We ran HSE06 on neutral copper in an interstitial position (Cuᵢ) in ScGeSbTe₄ (Cm, No. 8) (42 atoms per supercell, pure elements as reference) (remark: doubtful: it includes the strain energy of another functional's geometry) and found that its formation energy is 0.0 eV.
When a neutral Au vacancy in Sr2Au3Ga6 (P31m) (33-atom cell) is calculated with HISS, the density of states within about 0.4 eV of the Fermi level is 0.333 states/eV per atom.